Calculated properties

SOGGA predicts that a Ca-for-Sr substitution (site 2 of 2) in Sr3Fe2CoO9 (space group No. 164) (substitution level 1/9) (remark: doubtful: it includes the strain energy of another functional's geometry) has an energy of substitution of 0.2 eV.
DFT-PBEsol gives a Se-for-S substitution (site 5 of 8) in CdHg2Zn5S8 (space group No. 156) (substitution level 1/24) an energy of substitution of 0.3 eV.
r2SCAN+rVV10 gives a Cl-for-As substitution in NiAs-type aluminum arsenide (space group No. 194) (substitution level 1/18) an energy of substitution of -1.2 eV.
DFT-PBEsol predicts that an As-for-Te substitution (site 5 of 5) in MgCd4Te5 (space group No. 160) (substitution level 1/20) has an energy of substitution of 1.6 eV.
DFT (LDA) predicts that a Sb-for-Se substitution in 2Ha-tantalum diselenide (substitution level 1/16) (remark: doubtful: it includes the strain energy of another functional's geometry) has an energy of substitution of 2.1 eV.
DFT-PBEsol predicts that a Ni-for-Cu substitution (site 2 of 2) in KCu2NbSe4 (space group No. 6) (substitution level 1/8) has an energy of substitution of 0.4 eV.
PET-OMAD-S (machine-learned potential) predicts that an I-for-S substitution in BaCu3S3 (space group No. 148) (substitution level 1/12) has an energy of substitution of 0.1 eV.
DFT (LDA) predicts that an In-for-Mg substitution in MgZnS2 (space group No. 115) (substitution level 1/8) (remark: doubtful: it includes the strain energy of another functional's geometry) has an energy of substitution of 3.1 eV.
AM05 gives a Sn-for-Ga substitution in perovskite YGaO3 (substitution level 1/8) (remark: doubtful: it includes the strain energy of another functional's geometry) an energy of substitution of 3.2 eV.
hybrid DFT (HSE06) gives a Sb-for-Co substitution in melilite Sr2CoGe2O7 (substitution level 1/4) (remark: doubtful: it includes the strain energy of another functional's geometry) an energy of substitution of 4.4 eV.
DFT-PBEsol predicts that Bi substituting for Se in wurtzite MgSe (space group P63mc) (1 in 36) has an energy of substitution of 3.8 eV.
hybrid DFT (HSE06) predicts that an As-for-Sn substitution in K2NbSnO6 (space group No. 225) (substitution level 1/4) has an energy of substitution of -0.3 eV.
r2SCAN+SOC gives Hf substituting for Ta in ScTaRuIr (space group F-43m) (1 in 8) an energy of substitution of -1.2 eV.
DFT (r2SCAN) predicts that a Pb-for-Al substitution (site 2 of 3) in Ga5Al3As8 (space group No. 160) (substitution level 1/9) has an energy of substitution of 2.3 eV.
DFT-PBEsol gives Cd substituting for Cu in Au3Cu (space group Pm-3m) (1 in 8) an energy of substitution of -0.4 eV.
r2SCAN+SOC gives a Si-for-C substitution (next to 3 Hf and 3 Ta) in V2HfTa2C5 (space group No. 160) (substitution level 1/20) an energy of substitution of 4.5 eV.
DFT (LDA) predicts that Al substituting for Cd (site 5 of 5) in Cd5Zn2S7 (space group P1) (1 in 10) (remark: doubtful: it includes the strain energy of another functional's geometry) has an energy of substitution of 0.1 eV.
SOGGA gives P substituting for Te (site 2 of 7) in HfPd3Te7Se (space group P3m1) (1 in 21) (remark: doubtful: it includes the strain energy of another functional's geometry) an energy of substitution of 0.7 eV.
MS-PBEl predicts that In substituting for Cd in Ra2CdBi2 (space group C2/c) (1 in 6) (remark: doubtful: it includes the strain energy of another functional's geometry) has an energy of substitution of 0.4 eV.
r2SCAN+D3(BJ)-ATM predicts that S substituting for Se in GaPSe4 (space group P-42c) (1 in 32) has an energy of substitution of -0.3 eV.
MS-B86bl gives vanadium at a substitutional site in hexagonal diamond silicon (substitution level 1/36) (remark: doubtful: it includes the strain energy of another functional's geometry) an energy of substitution of 3.1 eV.
PET-OMat-S (machine-learned potential) gives a Hg-for-Zn substitution (site 1 of 2) in ScZr5Zn4 (space group No. 123) (substitution level 1/16) an energy of substitution of 0.3 eV.
DFT (r2SCAN) predicts that an Au-for-Pt substitution in CoPt3 (space group No. 221) (substitution level 1/24) has an energy of substitution of 0.6 eV.
hybrid DFT (HSE06) gives a Rh-for-Co substitution in MgLa2Co2 (space group No. 127) (substitution level 1/12) (remark: doubtful: the cells may be in different spin or electronic states, so their differences needn't come from the stated change) an energy of substitution of -12.2 eV.